Calculated properties

Calculations on the (311) surface of rock-salt rubidium bromide with r²SCAN yield a γ_surf of 0.2 J/m².
With r²SCAN, we obtain for SiTaZr [I4/mmm] an enthalpy of formation of -0.8 eV atom⁻¹.
With r²SCAN, we obtain for AgPd₅Te₈ [F4̄3m] a magnetic moment per atom of 0.0 Bohr magnetons per atom.
With r²SCAN, we obtain for ScOsSi [Pnma] a bulk modulus B0 of 180 GPa.
With r²SCAN, we obtain for ordered Sr₀.₈₇₅Ca₀.₁₂₅CrO₄ [P1] a G of 29 GPa and a Young's modulus (Y) of 75 GPa.
Calculations on CaSe₂Tl₂ [R3̄m] with G0W0 with spin-orbit coupling yield a theoretical electronic band gap of 1.6 eV.
With the study of a defect (r²SCAN+rVV10, against HSE06's band edges), we obtain for a P interstitial defect (Pᵢ) in Ga₇Te₁₀ [R32] a ΔEf of the defect at midgap under optimal growth conditions for its formation of 1.67 eV and an interstitial formation energy at mid-gap (elemental reference) of 1.31 eV.
Calculations on the (111) surface of AlPdSc₂ [Fm3̄m] with r²SCAN yield a γ_surf of 1.4 J/m².
With r²SCAN, we obtain for Fe₂Zn [Fmmm] a cell volume per atom of 12 Å³ per atom.
Calculations on CaLa₅S₈ [I4̄] with r²SCAN+rVV10 yield a mass per unit volume of 5.01 g/cm³, an energy relative to competing phases of 12 meV per atom, an E_coh per atom of 5.94 eV atom⁻¹ and a DOS(EF) of 0.52 per eV per atom.
Calculations on AsCuIn₂Te₂ [I4̄m2] with r²SCAN+rVV10 yield a mass per unit volume of 5.88 g/cm³, an energy relative to competing phases of 2 meV per atom and an E_coh per atom of 3.24 eV atom⁻¹.
With HSE06+D3, we obtain for Br₆In₂Sn [R3] a theoretical electronic band gap of 3.0 eV.
Calculations on SrGe2 [Pnma] with r²SCAN yield a mass per unit volume of 4.76 g/cm³, an energy relative to competing phases of 16 meV per atom and an E_coh per atom of 3.74 eV atom⁻¹.
Calculations on Ba₃O₇Ti₂ [I4/mmm] with a search for surface states (r²SCAN) yield a theoretical surface electronic gap from a semilocal exchange-correlation functional of 2.28 eV.
With a learned potential, on slabs that it relaxed and DFT didn't, we obtain for CuGePSe [Pca2₁] an average surface energy of the equilibrium crystal shape from slabs relaxed with a machine-learned potential rather than DFT of 0.62 J/m², a relative area of the predominant {hkl} family on the equilibrium crystal shape (ECS), from MLIP-optimized slabs without DFT reoptimization of 46 %, a Wulff shape flatness (MLIP-relaxed slabs, no DFT relaxation) of 1.606, an equilibrium morphology elongation (slabs optimised with an ML potential, not with DFT) of 1.22 and a Wulff particle sphericity Ψ (surface slabs relaxed by a machine-learning force field, not DFT) of 0.84.
Calculations on NiGaO3 [P-1] with r²SCAN+U (remark: the magnetic order is undecided) yield a magnetic moment per atom of 0.0 Bohr magnetons per atom.
Calculations on the (101̄3) surface of hexagonal close-packed titanium with r²SCAN+rVV10 yield a vacuum work function of 3.6 eV. Measurements on Ti (P63/mmc) find a work function of 4.14 eV (contact potential).
Calculations on Bi₄Ho₃Pd₈ [Fm3̄m] with r²SCAN yield a minimum swap energy ΔE_swap over pairs of unlike atoms of 0.30 eV.
With r²SCAN+rVV10, we obtain for In₃SbSe₂ [I4/mmm] an elongation of the crystal's equilibrium form of 1.09, an equilibrium morphology flatness of 1, a surface area fraction of the dominant form on the equilibrium crystal shape of 41 %, a ⟨γ⟩_Wulff of 0.48 J/m², a formation energy of a 5 nm nanoparticle of -0.341 eV atom⁻¹ and a sphericity Ψ of the equilibrium particle shape of 0.94.
Calculations on V on Hf's site in tetragonal SrHfO3 [I4/mcm] with r²SCAN, against HSE06's band edges yield a position of the defect's donor level below E_CBM of 3.23 eV, an energy of the defect's acceptor level (E_VBM = 0) of 3.22 eV and a depth of the deepest CTL from the closest band edge of 2.51 eV.
Calculations on the (010) surface of AlGa₂N₃ [Imm2] with r²SCAN+rVV10 yield a γ_surf of 2.3 J/m².
With r²SCAN+rVV10, we obtain for Cd₂HgS₂Se [Imm2] a G of 15 GPa and a Young's modulus (Y) of 41 GPa.
With r²SCAN, we obtain for the (201) surface of Sc5Si4 [Cmce] a vacuum work function of 3.9 eV.
Calculations on the (211) surface of Dy₃Se₄ [I4̄3d] with r²SCAN+rVV10 yield a γ_surf of 0.7 J/m².
Calculations on the (001) surface of AlKSb₄ [Pnma] with r²SCAN+rVV10 (remark: may be polar) yield a γ_surf of 0.6 J/m².
Calculations on AsBBa₃O₃ [P6₃/mmc] with DD-RSH-CAM with spin-orbit coupling yield a theoretical electronic band gap of 2.8 eV.
With r²SCAN+rVV10, we obtain for the (310) surface of BiCTi₃ [Pm3̄m] a γ_surf of 1.6 J/m².
With r²SCAN, we obtain for the (112̄0) surface of Ag₂Al₃Ba [P6/mmm] a γ_surf of 0.8 J/m².
Calculations on a neutral missing Ga atom (VGa) in C₃GaTi₄ MAX phase (Ga-rich) with r²SCAN yield an E_form of 2.8 eV.
With r²SCAN+rVV10, we obtain for Sc2In4O9 [P-3c1] a magnetic moment per atom of 0.0 Bohr magnetons per atom.
With r²SCAN, we obtain for Co₄NiZr₅ [P4/mmm] a r.m.s. velocity on the Fermi surface of 3.69 10⁵ m/s, a Drude plasma frequency for E ∥ a of 4.56 eV, a plasma frequency along the b axis of 4.56 eV and a plasma energy along the c direction of 2.22 eV.
Calculations on Nb2PtSe7 [C2/m] with r²SCAN+D4 yield a cell volume per atom of 22 Å³ per atom.